At the r²SCAN level, YAu4Si2 (Cmmm) shows a formation energy of -0.47 eV per atom.
According to the RPA on formation and cohesion (on r2SCAN's orbitals), Hf4GaC2 (Cmcm) has a formation energy by the RPA of -0.78 eV per atom and a cohesive energy by the RPA of 6.83 eV per atom.